At the SOGGA level, an isolated sheet of Mo3 Re2 S7 Te3 in Cm (layer count 1) (remark: doubtful: it includes the strain energy of another functional's geometry) shows a formation energy of -0.54 eV/atom.
According to DFT-r2SCAN, selenium at the oxygen position (SeO) (site 3 of 3) in La3 O3 Sn1 in P-1 (substitution level 1/12) (remark: doubtful) has a substitution energy of 3.03 eV.
According to r2SCAN+D3(BJ), Bi substituting for S (site 1 of 2) in TaS2 in R-3m (1 in 16) has a lattice constant a of 3.363 Å, a lattice constant c of 36.96 Å, a mean distance from the doped site to its 3 nearest neighbours of 2.946 Å and a change in volume per atom of 2.952 %.
According to HSEsol, germanium at the tin position (GeSn) in a sheet of O4 Pt1 Sn1 (25% Ge substitution) has an electron affinity of 4.97 eV.
According to DFT (LDA), a neutral Sb vacancy (site 3 of 3) in In2GaAl3Sb6 in P1 (36-atom cell, from the pure elements) (remark: doubtful: it includes the strain energy of another functional's geometry) has a formation energy of 3.12 eV.
According to DFT-r2SCAN, Ga substituting for Au (site 3 of 3) in Pd2Au5Zn in Pbam (1 in 20) has a lattice constant a of 5.741 Å, a lattice constant b of 11.42 Å, a lattice constant c of 3.978 Å, a mean distance from the doped site to its 12 nearest neighbours of 2.813 Å and a change in volume per atom of -0.470 %.
At the r2SCAN+D3(BJ) level, silicon at the selenium position (SiSe) in wurtzite ZnSe in P6_3mc (substitution level 1/18) shows a net spin moment of the cell of 2 μB and a largest spin moment on one atom of 0.468 μB.
At the r2SCAN+D3(BJ) level, an In1 N1 Y2(001) slab in Cmcm (7.2 Å slab) shows a work function of 2.99 eV.
At the DFT-HSE06 level, an ordered CaMg1.5Zn0.5(10-10) slab in P6_3/mmc (10.6 Å slab) shows a computed band gap of 0.00 eV.
According to DFT-r2SCAN, lithium at the silver position (LiAg) (site 2 of 4) in Ag5 Al3 in I4mm (20% Li substitution) has a lattice constant a of 4.067 Å, a lattice constant c of 15.73 Å, a mean distance from the doped site to its 12 nearest neighbours of 2.809 Å and a change in volume per atom of -1.785 %.
According to DFT-HSE06, a Pd3 Rh2(10-11) slab in R-3m (9.4 Å slab) has a density of states within about 0.2 eV of the Fermi level of 0.909 states/eV per atom.
At the vdW-DF-C09 level, Ga2 O4 Sn1 in Ama2 shows a computed widest gap near the Fermi level of 2.977 eV and a computed gap between filled and empty levels of 2.977 eV.
According to TM, a Bi1 Sc1 Se1(110) slab in P4/nmm (10.8 Å slab) has a work function of 3.59 eV.
According to DFT-r2SCAN, an Al1 Fe2 Pt3(010) slab in Cmmm (11.7 Å slab) has a density of states within about 0.2 eV of the Fermi level of 0.469 states/eV per atom, a spin polarisation near the Fermi level of -36.22 % and a largest spin moment on one atom of 3.312 μB.
At the DFT-HSE06 level, Ca1 Cu2 Ge2 Sc1 in P-3m1 shows a formation energy of -0.61 eV/atom.
When undoped Al0.25Ga0.25In0.5P (alloy, F-43m) is measured, the band gap is 2.25 eV (disordered alloy, at direct-indirect crossover composition). At the DFT-PBEsol level, germanium at the phosphorus position (GeP) (site 3 of 8) in Al1 Ga1 In2 P4 in Pm (substitution level 1/16) shows a computed widest gap near the Fermi level of 0.768 eV and a computed gap between filled and empty levels of 0.000 eV.
According to DFT-PBEsol, Al1 As2 S8 Sc1 in P-4 (remark: doubtful: the cell and its end members may not have kept one structure) has an energy of mixing from ScAsS4 and AlAsS4 in the I-4 structure of 14.12 meV/atom.
According to DFT-r2SCAN, Ni2 Sr1 Zn3 in P6/mmm has an elastic constant C33 of 159.0 GPa, an elastic constant C44 of 48.88 GPa, a Poisson's ratio (Hill average) of 0.302, a longitudinal speed of sound in a polycrystal of 4.603 km/s, a transverse speed of sound in a polycrystal of 2.451 km/s and an elastic Debye temperature of 321.0 K.
At the DFT-r2SCAN level, a γ-LiFeO2(001) slab (8.1 Å slab) shows a density of states within about 0.2 eV of the Fermi level of 0.187 states/eV per atom, a spin polarisation near the Fermi level of -66.29 % and a largest spin moment on one atom of 4.127 μB.
According to HISS, the (110) surface of Rh5CuAl4 in P4/mmm (6.3 Å film) has a computed band gap of 0.00 eV.
At the DFT-HSE06 level, neutral hydrogen in an interstitial position (H_i) in As2 Ba1 Mn1 O8 in C2/m (simulation box of 36 atoms) (remark: not the ground state) shows a largest shift of a host atom of 0.437 Å.
At the DFT-HSE06 level, a neutral Na vacancy in NaTaN2 in I-42d (32-atom cell, from the pure elements) (remark: doubtful: it includes the strain energy of another functional's geometry) shows a formation energy of 3.89 eV.
At the DFT-HSE06 level, S1 Sb1 Sc2 in R3m (remark: doubtful: it includes the strain energy of another functional's geometry) shows a formation energy of -1.48 eV/atom.
At the DFT-r2SCAN level, a Pd1 Ti1(110) slab in P4/mmm (9.9 Å slab) shows a density of states within about 0.2 eV of the Fermi level of 1.477 states/eV per atom.